Simulation summary

At the HSE06 level, N on O's site next to Si on La's site in hexagonal La2O3 (P-3m1) (charge -1, spin 1/2, on the O site with 4 La at a mean 2.39 Å, about C1 symmetry, nucleus: La with 7 O at 2.40 to 2.91 Å, 3.81 Å from the atom with the most spin) (remark: this charge is never the stable one; the cell is far too small for this state; the isotropic part lacks core polarization) shows a ¹³⁹La Fermi contact hyperfine coupling of 32.8 MHz and a ¹³⁹La dipolar hyperfine term A_dip (A∥ = A_iso + 2A_dip) of 10.4 MHz.